Calculated properties

compound  symmetry  system  theory  result
yttrium carbide (Y<sub>3</sub>C)  R-3m  -  r2SCAN meta-GGA  enthalpy of formation -0.28 eV atom⁻¹
TiCu3Al8  C222  at 3 GPa  HSE06 hybrid DFT  theoretical energy gap 0.00 eV